Simulation summary

According to r2SCAN+rVV10//rev-vdW-DF2, the dissociation of adsorbed SiHI₃ into adsorbed SiI₃ and H on Ni/Si-terminated NiSi(010) (b < a < c setting) (remark: the same calculation in rev-vdW-DF2 missed its lab check; no saddle was found on the path; a reactant or product has no intact minimum) has an apparent barrier along the proposed path, referenced to the gas-phase reactant of -2.34 eV. At the r2SCAN+rVV10//rev-vdW-DF2 level, the decomposition of surface-bound MoO₂F₂ to surface-bound MoO₂F and F on Mo(110) with 10.7 coadsorbed Si atoms per nm² (supercell area of 1.12 nm²) (remark: the same calculation in rev-vdW-DF2 missed its lab check on clean surfaces' barriers; no saddle, as the path falls straight to the products) shows an apparent barrier along the proposed path, referenced to the gas-phase reactant of -2.68 eV. At the RPBE//rev-vdW-DF2 level, the reaction SiH(CH3)3* → Si(CH3)3* + H* on Ru(0001) precovered with 1.3 hfac per nm² (1.59 nm² cell, hfac: hexafluoroacetylacetonate) (remark: any barrier to entering the layer is left out; no saddle was found on the path; the top lies below the separated reactants or products) shows an apparent barrier along the proposed path, referenced to the gas-phase reactant of 0.08 eV. At the r2SCAN+rVV10//rev-vdW-DF2 level, the decomposition of surface-bound RhCl₃ to surface-bound RhCl₂ and Cl on Rh(111) with 11.9 coadsorbed Al atoms per nm² (supercell area of 1.01 nm²) (remark: the same calculation in rev-vdW-DF2 missed its lab check on clean surfaces' barriers; the energy of spin polarization is rev-vdW-DF2's; the search may have missed a lower arrangement of the layer; no saddle, as the path falls straight to the products; the slab's lower magnetic state isn't used; a reactant or product has no intact minimum) shows an apparent barrier along the proposed path, referenced to the gas-phase reactant of -2.74 eV. At the RPBE//rev-vdW-DF2 level, the transfer of one chlorine atom from Al(CH₃)₂Cl* to the surface, leaving Al(CH₃)₂*, on Al/Sc-terminated Al₃Sc(111) with Sc preadsorbed at an areal density of 10.3 nm⁻² (supercell area of 1.16 nm²) (remark: no saddle was found on the path) shows an apparent barrier along the proposed path, referenced to the gas-phase reactant of -2.24 eV.